First-principles data

- a-Al2O3 (7.2 OH/nm²), reaction C6H15OSi* + H2 → C6H16OSi + H* at a full inhibitor layer of butyl(dimethylamino)dimethylsilane (bound by SiMe2(nBu)(NMe2) + H* → SiC6H15* + C2H7N; 2.7 per nm²), surface cell area 1.11 nm²: r2SCAN+rVV10 (remark: one patch of a glass that a learned potential made; the slab has a lower form) interatomic distance across the newly formed H–Al bond in the relaxed product 1.63 Å